DFT results

aqueous protolytic equilibrium [Hf(C2H5NO2)(OH)2(H2O)3]²⁺ ⇄ [Hf(C2H4NO2)(OH)2(H2O)3]⁺ + H⁺, ligand, in any protonation state: glycinate
functional: ωB97M-V/C-PCM//B3LYP-D4 with no outer waters and a literature proton hydration energy
remark: the same calculation in ωB97M-V/SMD missed its lab check
pKa (25 °C): -3.0

deprotonation of [TeCl(OH)3(H2O)2] in water to give [TeOCl(OH)2(H2O)]⁻, H2O and H⁺
functional: ωB97M-V/SMD//B3LYP-D4 with no outer waters and a literature proton hydration energy
remark: this method missed its lab check; the method's mean absolute error on like measurements is 4.1 log units
pKa (25 °C): 3.8
standard Gibbs energy of reaction (ΔrG°) at 25 °C: 21.7 kJ mol⁻¹

deprotonation of [Ga(C10H13N2O8)(H2O)] in water to give [Ga(C10H12N2O8)]⁻, H2O and H⁺, ligand, in any protonation state: ethylenediaminetetraacetate
functional: r2SCAN-D4/SMD//B3LYP-D4 with no outer waters and a literature proton hydration energy
remark: the same calculation in ωB97M-V/SMD missed its lab check; the method's mean absolute error on like measurements is 4.0 log units
pKa (25 °C): -2.9

the aqueous equilibrium [B(H3SiO4)(OH)2] + H2O ⇌ [B(H3SiO4)(OH)3]⁻ + H⁺, ligand, in any protonation state: silicate
functional: r2SCAN-D4/SMD//B3LYP-D4 with 12 explicit outer waters
remark: the same calculation in ωB97M-V/SMD missed its lab check; the method's mean absolute error on like measurements is 2.6 log units
pKa (25 °C): 6.0